Computed values

Al-terminated RuAl(100) surface with adsorbed Al(N(CH3)2)F; rev-vdW-DF2; net Bader charge on the adsorbate -1.05 e; work function change on adsorption (one adsorbate per 1.07 nm²) 0.14 eV; highest harmonic wavenumber of the adsorbate 3028 cm-1
benzotriazole adsorbed on Co(0001), with a full layer of H in fcc hollows, intact molecule, surface coverage 1.19 nm^-2; r2SCAN+rVV10; net Bader charge on the adsorbate 0.00 e; work function change on adsorption -0.19 eV; magnitude of the adsorbate's Hirshfeld spin moment 0.00 μB
PO adsorbed on Si-terminated IrSi(011) (axes b < a < c); rev-vdW-DF2; net Bader charge on the adsorbate -0.62 e; work function change on adsorption (one adsorbate per 1.57 nm²) 0.14 eV; highest harmonic wavenumber of the adsorbate 661 cm-1
InCp adsorbed on hydroxylated wurtzite ZnO(10-10), with 3.0 terminal OH, 3.0 bridging OH and 3.0 H2O per nm², intact molecule, surface coverage 0.75 nm^-2; r2SCAN+rVV10; net Bader charge on the adsorbate 0.03 e; vacuum level shift on adsorption -0.28 eV
Ir(CH2CHCH2) adsorbed on the Ir (111) facet; rev-vdW-DF2; net Bader charge on the adsorbate 0.18 e; work function change on adsorption (one adsorbate per 1.03 nm²) -1.01 eV; highest harmonic wavenumber of the adsorbate 3114 cm-1
AlMeCl2 adsorbed on bare Mo(110), intact molecule, surface coverage 0.89 nm^-2; r2SCAN+rVV10 (remark: at best metastable, as a reacted form is lower in r2SCAN+rVV10); net Bader charge on the adsorbate -0.29 e; work function change on adsorption -0.10 eV
clean monoclinic ZrO2(-111) substrate after NH adsorption, intact molecule, surface coverage 0.75 nm^-2; r2SCAN+rVV10; net Bader charge on the adsorbate -0.39 e; vacuum level shift on adsorption -0.25 eV; magnitude of the adsorbate's Hirshfeld spin moment 0.00 μB
surface-bound Mo atom on Si-terminated Mo5Si3(110); rev-vdW-DF2; net Bader charge on the adsorbate 0.02 e; work function change on adsorption (one adsorbate per 1.01 nm²) -0.39 eV; highest harmonic wavenumber of the adsorbate 206 cm-1